compound & symmetry & theory & remark & net spin moment [Bohr magnetons per atom] \\
\hline
Ag2Ge2RuS5 & P21 & r2SCAN+rVV10 & the magnetic order is undecided & 0.02 \\
Nb$_{2}$MgN$_{4}$ & C2/m, No. 12 & r²SCAN & - & 0.00 \\
Zr2VSi & P21/m & r²SCAN & the magnetic order is undecided & 0.00 \\
KSbO3-type Os$_{3}$Bi$_{3}$O$_{11}$ & - & GGA-PBEsol & the magnetic order is undecided & 0.03 \\